Calculated properties

We ran r2SCAN+rVV10 shifted to the HSE06 gap on C<sub>11</sub>H<sub>14</sub>Cl<sub>2</sub>N<sub>2</sub>Sn (space group P-1) and found that its refractive index at 589 nm (at 38° from c) is 1.66, its refractive index at 589 nm (at 19° from b) is 1.89 and its refractive index at 589 nm (at 28° from a) is 2.03. We ran r2SCAN+rVV10 shifted to the HSE06 gap on Ba<sub>4</sub>PbSe<sub>5</sub> (space group I4) and found that its refractive index at 589 nm (across c) is 2.54 and its refractive index at 589 nm (along c) is 2.60. When Pr2O2Se (space group P-3m1) is calculated with r2SCAN shifted to the HSE06 gap, the refractive index at 589 nm (across c) is 2.32 and the refractive index at 589 nm (along c) is 2.36. When Li2TlReBr8 (space group P-1) is calculated with r2SCAN+rVV10 shifted to the HSE06 gap, the refractive index at 589 nm (at 3° from c) is 0.97, the refractive index at 589 nm (at 27° from b) is 2.32 and the refractive index at 589 nm (at 29° from a) is 2.78. We ran r2SCAN shifted to the HSE06 gap on Bi<sub>4</sub>O<sub>5</sub>I<sub>2</sub> (space group P2<sub>1</sub>) and found that its refractive index at 589 nm (at 23° from a) is 2.49, its refractive index at 589 nm (at 33° from c) is 2.55 and its refractive index at 589 nm (along b) is 2.57. We ran r2SCAN+U+rVV10 shifted to the HSE06 gap on CsTl<sub>2</sub>FeCl<sub>5</sub> (space group I4/mcm) and found that its refractive index at 589 nm (across c) is 1.97 and its refractive index at 589 nm (along c) is 1.94. We ran r2SCAN shifted to the HSE06 gap on SrAlGeH (space group P3m1) and found that its refractive index at 589 nm (across c) is 4.35 and its refractive index at 589 nm (along c) is 3.79. When zirconium diselenide (space group P6<sub>3</sub>/mmc) is calculated with r2SCAN+rVV10 shifted to the HSE06 gap, the refractive index at 589 nm (across c) is 4.35 and the refractive index at 589 nm (along c) is 2.70.